Calculated properties

With PET-OMat-S (machine-learned potential), we obtain for Ta_{W} (next to 4 Ti and 10 W) in Ti₂W₇ [P-3m1] (on 1 of 28 sublattice sites) a substitution energy E_sub of 0.15 eV.
With vdW-DF3-opt1, we obtain for Ag substituting for Zn (next to 4 Al and 8 Zn) in Zn3Al [P4/mmm] (1 in 24) (remark: doubtful: it includes the strain energy of another functional's geometry) a substitution energy E_sub of -0.16 eV.
With LDA, we obtain for Ge_{In} (site 2 of 4) in HgIn₄P₄S [R3m] (on 1 of 16 sublattice sites) (remark: doubtful: it includes the strain energy of another functional's geometry) a substitution energy E_sub of 0.95 eV.
With AM05, we obtain for Pb substituting for Ga in CaZn2GaSi [I-4m2] (1 in 5) (remark: doubtful: it includes the strain energy of another functional's geometry) a substitution energy E_sub of 1.29 eV.
Calculations on Li substituting for V in alpha-V2O5 [Pmmn] (1 in 8) with r2SCAN+D3(BJ)-ATM yield a substitution energy E_sub of 6.50 eV.
With HSE06, we obtain for Mo_{Nb} in C₆NbTa₅ [P-3m1] (on 1 of 4 sublattice sites) a substitution energy E_sub of 1.73 eV.
Calculations on Nb_{Zr} in Hf₃Rh₂Zr [P4mm] (on 1 of 4 sublattice sites) with r2SCAN+SOC yield a substitution energy E_sub of 0.36 eV.
Calculations on Pb_{In} (site 2 of 7) in AsIn₇P₆ [R3m] (on 1 of 21 sublattice sites) with LDA (remark: doubtful: it includes the strain energy of another functional's geometry) yield a substitution energy E_sub of 1.29 eV.
Calculations on Si_{Ga} in MAX-phase niobium gallium carbide (on 1 of 8 sublattice sites) with MACE-MPA-0 (machine-learned potential) yield a substitution energy E_sub of 0.06 eV.
With mBEEF, we obtain for W substituting for Cu in SrCuO2 [Cmcm] (1 in 8) (remark: doubtful: it includes the strain energy of another functional's geometry) a substitution energy E_sub of -0.75 eV.
With PBEsol, we obtain for Er replacing Ag in chalcopyrite silver thioaluminate (1 in 8) a substitution energy E_sub of -0.98 eV.
Calculations on Ir_{Rh} in PtRhV₆ [Pm-3] (on 1 of 4 sublattice sites) with PBEsol yield a substitution energy E_sub of -0.68 eV.